Computed values

Compound; Case; Functional; Remark; Result
OH-terminated α-cristobalite SiO₂(101), 4.9 single SiOH/nm²; reaction O-H* + Ni(EtCp)2 → O-Ni(EtCp)* + EtCpH (first ligand exchange), 1.63 nm² supercell; ωB97M-V//r²SCAN+rVV10; not checked against measurements; "adsorption energy of the reactant before it reacts (negative values mean binding) -0.86 eV; energy change on going from the separated reactants to the separated products 0.21 eV; energy change from the separated reactants to the separated products, at the energetically preferred site found 0.02 eV; reaction energy from separated reactants to adsorbed products, before desorption -0.51 eV; desorption energy of the volatile product 0.72 eV"
clean Ge(001)-2×1; "reaction AlCl3(g) → AlCl2* + Cl* (dissociative adsorption; the two halves go to the two atoms of one dimer) at whichever two nearby dimer atoms give the lowest path (bare Ge and bare Ge), 2.56 nm² cell"; HSE06-D3(BJ)//r²SCAN+rVV10; not checked against measurements; "adsorption energy of the reactant before it reacts (negative values mean binding) -1.95 eV; energy of the product relative to the separated reactants -1.49 eV; reaction energy ΔE, separated reactants → product, at the most favorable site found -1.58 eV"
Br-covered Si(111); reaction H(g) + Br* → HBr(g) (abstraction by a radical) at a surface Si atom, 1.15 nm² cell; r²SCAN+rVV10; "not checked against measurements; its electronic state is in doubt"; adsorption energy of the reactant before it reacts (negative values mean binding) -0.44 eV
β-Si₃N₄(0001) bearing 6.0 OH groups and 6.0 NH groups per nm²; reaction O-H* + ZnEt2 → O-ZnEt* + C2H6 (first ligand exchange), 1.50 nm² supercell; r²SCAN+rVV10; not checked against measurements; "adsorption energy of the reactant before it reacts (negative values mean binding) -0.63 eV; energy change on going from the separated reactants to the separated products -1.32 eV; energy change from the separated reactants to the separated products, at the energetically preferred site found -1.39 eV; reaction energy from separated reactants to adsorbed products, before desorption -1.63 eV; desorption energy of the volatile product 0.30 eV"